We ran transition-state theory on rev-vdW-DF2//r2SCAN+rVV10 on the reaction CH2* → CH* + H* (decomposition of an adsorbed fragment; the group's H moves to a surface Ge atom that is three or more bonds from its site) bridging neighbouring atoms of two dimers in one row (Ge and Ge) on clean Si(001)-2×1 apart from a top layer of Ge (lateral cell size 2.36 nm²) (remark: r2SCAN+rVV10 missed its lab check on barriers; a state with two lone dangling bonds may have a lower, spin-polarized form; the surface rearranged as it relaxed) and found that its log10 of the rate constant of crossing the barrier in s⁻¹ (400 °C) is -3.2, its log10 of the rate constant of crossing the barrier in s⁻¹ (600 °C) is 0.6, its log10 of the rate constant of crossing the barrier in s⁻¹ (800 °C) is 3.1 and its log10 of the rate constant of crossing the barrier in s⁻¹ (1000 °C) is 4.7.